Calculated properties

aqueous cleavage of the Si-O bond of Si(OH)2-O in the ring Si(OH)2O(SiH2O)3 (a cluster model of SiO2) by acid hydrolysis with H3O⁺, 3 additional explicit H₂O, etchant at 1 mol L⁻¹, associative reaction path by PBE0-D3(BJ)/SMD//B3LYP-D4 (remark: this method missed its lab check; in ωB97M-V/SMD it lies below a neighboring minimum, so is no barrier from that side; probably too high, as the hydronium must stay beside the bond) → G(TS1) − G(separated reactants) for Si–O formation at 25 °C 83.8 kJ mol⁻¹, ΔG‡(TS2, H transfer) measured from the separated reactants at 25 °C 88.4 kJ mol⁻¹
the aqueous cleavage of the Si-O bond of Si(CH3)3-OSiH3 (a cluster model of a low-k organosilicate) by HF, 3 further explicit waters, etchant at 1 mol/L, associative path by DLPNO-CCSD(T)/CBS//B3LYP-D4 plus ωB97M-V/SMD solvation (remark: this method missed its lab check; in ωB97M-V/SMD it lies below a neighboring minimum, so is no barrier from that side) → free energy of TS1 with respect to the isolated reactants at 25 °C (Si–F formation with 2 H transfers) 120.6 kJ mol⁻¹, ΔG(separated reactants → TS2) for Si–O bond cleavage with 2 transfers of H at 25 °C 117.6 kJ mol⁻¹
aqueous cleavage of the Si-H bond of Si(SiH3)(CH3)(OH)-H (a cluster model of silicon with carbon) by F⁻, 3 additional explicit H₂O, etchant at 1 mol L⁻¹, associative reaction path by ωB97M-V/C-PCM//B3LYP-D4 (remark: this method missed its lab check; in ωB97M-V/SMD it lies below a neighboring minimum, so is no barrier from that side) → G(TS1) − G(separated reactants) for Si–F formation at 25 °C 45.3 kJ mol⁻¹, TS3 free energy referenced to the free reactants (H transfer, 25 °C) 62.1 kJ mol⁻¹
aqueous cleavage of the Si-H bond of Si(OSiH3)(SiH3)2-H (a cluster model of silicon's native oxide) by F⁻, 3 additional explicit H₂O, etchant at 1 mol L⁻¹, associative reaction path by r2SCAN-D4/SMD//B3LYP-D4 (remark: this method missed its lab check; no saddle was found, so a constrained structure stands in for it) → G(TS1) − G(separated reactants) for Si–F formation at 25 °C 44.5 kJ mol⁻¹
H3O⁺-mediated Si–O bond hydrolysis in Si(OH)3–OSiH3 (SiO2 cluster model) in aqueous solution, 1 further explicit water, etchant at 1 mol/L, associative path by ωB97M-V/C-PCM//B3LYP-D4 (remark: this method missed its lab check; in ωB97M-V/SMD it lies below a neighboring minimum, so is no barrier from that side; with so few waters the separated reactants lie too high, so the etchant seems too reactive) → ΔG_TS1 referenced to the separate reactants (Si–O bond making and H transfer, T = 25 °C) 66.3 kJ mol⁻¹, free energy of the second transition state (Si–O bond breaking and hydrogen transfer) with respect to the isolated reactants at 25 °C 65.8 kJ mol⁻¹
aqueous oxidation of the Si-Si bond of Si(SiH3)(OH)2-SiH3 (a cluster model of silicon) by H2O2 with F⁻, 3 additional explicit water molecules, 1 M preassociated etchant, stepwise oxidation by r2SCAN-D4/SMD//B3LYP-D4 (remark: this method missed its lab check; in ωB97M-V/SMD it lies below a neighboring minimum, so is no barrier from that side) → ΔG_TS1 referenced to the separate reactants (Si–O bond making and H transfer, T = 25 °C) 43.2 kJ mol⁻¹
Si-Si oxidation in SiH2(OH)-Si(GeH3)3 (SiGe model cluster) by H2O2(aq), 3 more waters included explicitly, 1 mol dm⁻³ etchant, oxidation proceeds stepwise by LC-ωPBE-D3(BJ)/SMD//B3LYP-D4 (remark: this method missed its lab check; in ωB97M-V/SMD it lies below a neighboring minimum, so is no barrier from that side) → free energy of TS1 with respect to the isolated reactants at 25 °C (Si–O formation with 2 H transfers) 76.3 kJ mol⁻¹, TS2 free energy vs. free reactants (2 H transfers, 25 °C) 76.4 kJ mol⁻¹
Si-F cleavage by NH3(aq) in SiF3-F, 3 additional explicit H₂O, etchant at 1 mol L⁻¹, associative reaction path by r2SCAN-D4/SMD//B3LYP-D4 (remark: this method missed its lab check; no saddle was found, so a constrained structure stands in for it; in ωB97M-V/SMD it lies below a neighboring minimum, so is no barrier from that side) → free energy of TS1 with respect to the isolated reactants at 25 °C (Si–O formation with 2 H transfers) 29.1 kJ mol⁻¹
the aqueous cleavage of the Si-Ge bond of Si(OSiH3)(GeH3)2-GeH3 (a cluster model of SiGe under its native oxide) by OH⁻, 3 further explicit waters, etchant at 1 mol/L, associative path by ωB97M-V/C-PCM//B3LYP-D4 (remark: this method missed its lab check; in ωB97M-V/SMD it lies below a neighboring minimum, so is no barrier from that side) → ΔG_TS1 referenced to the separate reactants (Si–O bond making and H transfer, T = 25 °C) 29.8 kJ mol⁻¹
oxidation of the Si-Si bond in the silicon cluster model Si(SiH3)3-SiH3 by H2O2 in aqueous solution, 3 more waters included explicitly, 1 mol dm⁻³ etchant, oxidation proceeds stepwise by ωB97M-V/SMD//B3LYP-D4 (remark: this method missed its lab check; in ωB97M-V/SMD it lies below a neighboring minimum, so is no barrier from that side) → free energy of TS1 with respect to the isolated reactants at 25 °C (Si–O formation with 2 H transfers) 103.4 kJ mol⁻¹
Ge–H cleavage reaction of GeF3-H with HF2⁻ in water, 3 additional explicit H₂O, etchant at 1 mol L⁻¹, associative reaction path by r2SCAN-D4/SMD//B3LYP-D4 (remark: this method missed its lab check; no saddle was found, so a constrained structure stands in for it; in ωB97M-V/SMD it lies below a neighboring minimum, so is no barrier from that side) → G(TS1) − G(separated reactants) for Ge–F formation at 25 °C 29.3 kJ mol⁻¹
aqueous-phase Ge–H bond breaking by F⁻ attack on a Ge(GeH3)2F–H cluster representing germanium, 3 additional explicit H₂O, etchant at 1 mol L⁻¹, associative reaction path by ωB97M-V/SMD//B3LYP-D4 (remark: this method missed its lab check; no saddle was found, so a constrained structure stands in for it; in ωB97M-V/SMD it lies below a neighboring minimum, so is no barrier from that side) → G(TS1) − G(separated reactants) for Ge–F formation at 25 °C 30.9 kJ mol⁻¹